DFT results

Ga4N2PAs (Pmm2)
functional: SG4
calculated energy gap: 0.0 eV

ZrV2Se4 (Cm)
functional: r2SCAN meta-GGA
max. atomic spin moment ms: 2.400 μB

ScPt2Co (P4/mmm)
functional: DFT-LDA
total magnetic moment per atom: 0.4 μ_B/atom

Li6AsSb (P-6m2)
functional: BEEF-vdW
hole eff. mass (directional harmonic avg.): 0.421 mₑ